## FeCoNi<sub>4</sub>B<sub>6</sub> (Cm, no. 8)
DFT-PBE results
cell volume per atom: 8.0 A^3/atom

## (0 1 0)-oriented Ge<sub>5</sub>Si surface (Imm2, no. 44), d<sub>slab</sub> = 18.2 Å, hydrogen termination
PET-MAD-S 1.6 (machine-learned potential) results
surface energy γ relative to the bulk crystal and gas-phase H<sub>2</sub>: 0.443 J/m^2

## TiMoAl6 (C2/m), neutral Mo-on-Al antisite (next to 8 Al, 1 Mo and 3 Ti), 24-atom cell
TPSS results
density of states within about 0.4 eV of the Fermi energy: 0.447 states/eV per atom

## Na2LiSbO4 (P-6m2), under -1% of biaxial strain in the (0001) plane (on the ordered crystal's own axes)
DFT-HSE06 results
theoretical gap between the highest occupied and lowest unoccupied levels: 0.019 eV

## MgAl2S2Se2 (R-3m), Au substituting for Mg, under -2.4% of biaxial strain in the (0001) plane (on the ordered crystal's own axes), 1 in 4
DFT-HSE06 results
remark: doubtful
theoretical largest energy gap near the Fermi level: 0.987 eV
total spin magnetic moment of the cell: 1 μ_B
highest spin moment of any atom: 0.296 μ_B

## (0 1 0)-oriented IrPtSi<sub>2</sub> surface (Pmc2<sub>1</sub>, no. 26), t<sub>film</sub> = 6.1 Å
PET-OMAD-S (machine-learned potential) results
surface energy: 2.09 J/m^2

## ScInAlN<sub>3</sub> (P3m1, no. 156), C replacing N (C<sub>N</sub>) (next to 3 Al and 3 Sc), 1-in-12 replacement
RPBE results
theoretical largest energy gap near the Fermi level: 1.487 eV
theoretical gap between the highest occupied and lowest unoccupied levels: 0.000 eV

## (1 1 0)-oriented Pd surface, t<sub>film</sub> = 16.4 Å
DFT-PBEsol results
surface energy: 2.10 J/m^2
expt.: Pd (fcc, Fm-3m): mean surface energy = 2.1 J/m²

## anti-NiAs-type NbN, neutral Nb vacancy (V<sub>Nb</sub>), N-rich case, periodic cell with 36 atoms
DFT-PBEsol results
energy of formation: -0.36 eV

## InGaAl₁₀As₁₂ (Amm2)
GFN1-xTB (tight binding) results
cell volume per atom: 22.1 A^3/atom

## InGaSb2 (P3m1), (11-20) surface, 8.9 Å film
r²SCAN+rVV10 results
electron affinity (EA): 3.87 eV

## ordered GaSb<sub>0.75</sub>P<sub>0.25</sub> (P-43m, no. 215), Se replacing Sb (Se<sub>Sb</sub>), 16.7% Se substitution
WC results
density of states within about 0.4 eV of the Fermi energy: 0.172 states/eV per atom

## Ni3Pb2S2 (R-3m)
AM05 results
heat of formation: -0.33 eV atom⁻¹

## AlAs (Imm2), under -1.5% of biaxial strain in the (110) plane
DFT-PBEsol results
cell parameter a: 3.957 Å
length of lattice vector b: 4.059 Å
c lattice constant: 5.596 Å

## Mg<sub>2</sub>Ti<sub>3</sub>O<sub>8</sub> (P6<sub>3</sub>mc, no. 186), neutral O vacancy (V<sub>O</sub>) (next to 1 Mg and 3 Ti), 26-atom simulation cell
DFT-PBEsol results
avg. 1NN radial relaxation around the defect (+ outward, − inward): -0.013 Å
maximum host-atom displacement Δr<sub>max</sub>: 0.145 Å

## (1 0 0)-oriented HfO<sub>2</sub> surface (P4<sub>2</sub>/nmc, no. 137), t<sub>film</sub> = 10.7 Å
DFT-r2SCAN results
electron affinity (EA): 1.68 eV
expt.: HfO2 (phase not stated): electron affinity = 2.7 eV

## ordered PtGe<sub>0.5</sub>Si<sub>0.5</sub>, (100) thin film, t<sub>film</sub> ≈ 10 Å, surface ∥ parent {110}_tet, Pb replacing the outermost Ge
DFT-PBEsol results
⟨d<sub>NN</sub>⟩: 2.465 Å
out-of-plane distance between the outermost atoms: 9.610 Å
minimum distance d<sub>min</sub> from a substitution site to any atom in the rest of the slab: 2.717 Å

## (1 0 0)-oriented SnSi<sub>2</sub>Ge<sub>3</sub> surface (I-4m2, no. 119), d<sub>slab</sub> = 8.1 Å, hydrogen termination
DFT (LDA) results
ionization energy: 4.23 eV

## ordered Hf<sub>0.25</sub>Zr<sub>0.75</sub>NbN<sub>2</sub> (P-6m2, no. 187)
DFT-PBEsol results
crystallographic density D<sub>x</sub>: 8.827 g/cm3
⟨d<sub>NN</sub>⟩: 2.211 Å
cell parameter a: 6.078 Å
c lattice constant: 5.502 Å
avg. distance from Zr to its 6 NNs: 2.268 Å
avg. distance from Hf to its 6 NNs: 2.248 Å

## delta-MoN (P6<sub>3</sub>mc, no. 186), Se replacing N (Se<sub>N</sub>) (site 2 of 2), 4.17% Se substitution
DFT (LDA) results
density of states within about 0.4 eV of the Fermi energy: 0.413 states/eV per atom

## GeSi2N4 (I-42d), neutral Si vacancy, 28-atom cell, from the pure elements
DFT-PBEsol results
remark: doubtful: it includes the strain energy of another functional's geometry
energy of formation: 10.81 eV

## Nb<sub>6</sub>AlIr (Pm-3, no. 200)
DFT-PBEsol results
heat of formation: -0.34 eV atom⁻¹

## rutile-type WO<sub>2</sub>
DFT-PBEsol results
density of states within about 0.2 eV of the Fermi energy: 0.241 states/eV per atom

## ZnPt, (001) thin film, ≈7 Å thick, Pt → Hg substitution at the outermost Pt sites
DFT-PBE results
remark: doubtful
density of states within about 0.2 eV of the Fermi energy: 0.462 states/eV per atom